With r2SCAN+D4, we obtain for the (11-20) surface of SrZnBiH (P3m1) (11.2 Å film) an EA of 2.97 eV. Calculations on I substituting for S (site 1 of 3) in Ga4TeS3 (Cm) (1 in 12) with r2SCAN+D3(BJ) yield a lattice parameter a of 16.37 Å, a lattice parameter b of 3.785 Å, a c-axis lattice parameter of 6.474 Å, a mean distance between the dopant and its 3 nearest neighbours of 2.808 Å and a relative change in mean atomic volume of 3.035 %. With DFT (PBEsol), we obtain for Sr substituting for K (site 2 of 2) in K2NaNbO4 (I-4) (1 in 10) a lattice parameter a of 5.588 Å, a c-axis lattice parameter of 9.851 Å, a mean distance between the dopant and its 4 nearest neighbours of 2.427 Å and a relative change in mean atomic volume of 1.535 %. With DFT (PBEsol), we obtain for a neutral Ca vacancy in CaLa2O4 (Fd-3m) (28-atom cell, from the pure elements) a ΔEf of 8.89 eV. Calculations on Br substituting for S (next to 2 Cu and 2 Ge) in Cu2GeS3 (Imm2) (1 in 15) with HISS yield a DOS within ~0.4 eV of EF of 0.093 states/eV per atom. With optPBE-vdW, we obtain for a cobalt dopant on a selenium site (CoSe) in β-GaSe (P6_3/mmc) (substituted fraction x = 1/16) a highest spin magnetic moment among all atomic sites of 1.262 Bohr magnetons. Calculations on As1 Na1 Rb2 (P6_3/mmc) with DFT (PBEsol) (remark: without LO-TO splitting) yield a highest optical phonon frequency at Γ of 149 cm^-1. With HSE06 hybrid DFT, we obtain for a gallium dopant on a mercury site (GaHg) in Hg1 S4 Se1 Zn4 (R3m) (substituted fraction x = 1/4) (remark: doubtful: the k-mesh, or the interpolation on it, may be too coarse) a calculated largest Eg near the Fermi energy of 1.826 eV, a net spin magnetisation per cell of 0.500 Bohr magnetons and a highest spin magnetic moment among all atomic sites of 0.098 Bohr magnetons. With optB86b-vdW, we obtain for a 2D form of Mo2 Nb2 O11 (R-3m) (1-layer slab) an ionization energy of 8.86 eV. Calculations on N1 O1 Y2 (R-3m) with r2SCAN meta-GGA yield a DOS within ~0.4 eV of EF of 0.243 states/eV per atom. Calculations on La2 O6 Sr1 Zr1 (R3) with SevenNet-l3i5 (machine-learned potential) yield an enthalpy of formation of -3.30 eV per atom. Calculations on the (11-20) surface of Ti2TaMo3 (P3m1) (6.8 Å film) with r2SCAN meta-GGA yield a DOS within ~0.2 eV of EF of 1.049 states/eV per atom. With DFT (PBEsol), we obtain for the (11-20) C1 Mg1 Ti2 surface (R-3m) (9.2-Å-thick slab) a WF of 3.34 eV. Calculations on a neutral Ar interstitial in LaCoZn (P31m) (27-atom cell) with OFR2 yield a DOS within ~0.4 eV of EF of 0.722 states/eV per atom. With r2SCAN meta-GGA, we obtain for neutral nickel on the tungsten site (NiW) in Co1 Ni2 W1 (I-4m2) (32-atom supercell, referenced to the pure elements) a ΔEf of 0.96 eV. Calculations on a 2D form of Mn1 O8 Pt3 (R-3m) (2L) with r2SCAN+rVV10 (remark: not the ground state) yield a mean nearest-neighbour (NN) spacing of 1.964 Å, a thickness between the outermost atoms of 6.239 Å and a mean spacing of neighbouring layers of 4.293 Å. Calculations on a lead dopant on a gallium site (PbGa) in Ga2 Se2 Te1 (I4_1md) (substituted fraction x = 1/12) with optPBE-vdW yield a net spin magnetisation per cell of 1 Bohr magnetons and a highest spin magnetic moment among all atomic sites of 0.231 Bohr magnetons. Calculations on a neutral Ta vacancy (site 3 of 3) in Ta3W3Mo (Cm) (28-atom cell) with BEEF-vdW yield a DOS within ~0.4 eV of EF of 0.727 states/eV per atom. With HISS, we obtain for Ag2 Au1 S2 (I4/mmm) a DOS within ~0.4 eV of EF of 0.186 states/eV per atom. With r2SCAN+D3(BJ), we obtain for the (11-20) surface of Nb4AlC2As (P-6m2) (6.4 Å film) a DOS within ~0.2 eV of EF of 0.595 states/eV per atom. With MACE-MPA-0 (machine-learned potential), we obtain for a neutral vacant cadmium site (VCd) (site 2 of 2) in Cd2 Hg1 Se3 (R3) (24-atom supercell, referenced to the pure elements) a ΔEf of 2.44 eV. Calculations on a neutral vacant gallium site (VGa) in Ga1 Ni1 Pd1 Ti1 (F-43m) (32-atom supercell, referenced to the pure elements) with PET-OMat-S (machine-learned potential) yield a ΔEf of 2.37 eV. With DFT (PBEsol), we obtain for the (001) Al2 Mo1 O6 surface (P4_2/mnm) (17.1-Å-thick slab) a surface energy of 1.46 J/m². Calculations on a copper dopant on a platinum site (CuPt) (4-fold site) in Al4 Au1 Pt3 Y2 (P-4m2) (substituted fraction x = 1/12) with r2SCAN meta-GGA yield a DOS within ~0.4 eV of EF of 0.541 states/eV per atom. With r2SCAN meta-GGA, we obtain for a neutral vacant antimony site (VSb) (site 1 of 4) in Al6 As1 N1 Sb4 (C2) (36-atom supercell) an avg. 1NN radial relaxation around the defect (+ outward, − inward) of -0.406 Å and a maximum host-atom displacement Δr_max of 0.631 Å. Calculations on an oxygen dopant on a selenium site (OSe) (site 1 of 2) in Pb7 S2 Se3 Te2 (P-1) (substituted fraction x = 1/6) with HSE06 hybrid DFT yield a calculated largest Eg near the Fermi energy of 1.079 eV and a calculated energy separation between the highest filled and lowest empty states of 1.079 eV. Calculations on a 2D form of Cu1 Nb2 Se6 with r2SCAN meta-GGA yield a WF of 5.24 eV. Calculations on the (010) Cl3 F1 K2 V1 surface (Immm) (7.3-Å-thick slab) with HSE12s (remark: not the ground state) yield an ionization energy of 4.78 eV. Calculations on Ag2 Al3 (R-3m) with HSE06 hybrid DFT (remark: doubtful: it includes the strain energy of another functional's geometry) yield an enthalpy of formation of -0.04 eV per atom. With AM05, we obtain for Mo substituting for W in MnWN2 (P63/mmc) (1 in 8) (remark: doubtful: it includes the strain energy of another functional's geometry) an energy of substitution of -0.23 eV. Calculations on a manganese dopant on a germanium site (MnGe) (6-fold site) in Ge3 N4 (I4_1/amd) (substituted fraction x = 1/12) with PBEsol+U yield a calculated largest Eg near the Fermi energy of 1.242 eV and a calculated energy separation between the highest filled and lowest empty states of 1.242 eV. Calculations on a lithium dopant on a copper site (LiCu) (next to 4 Al and 4 Cu) in β1-Cu3Al (Fm-3m) (with 16.7% lithium) with vdW-DF3-opt2 yield a DOS within ~0.4 eV of EF of 0.269 states/eV per atom.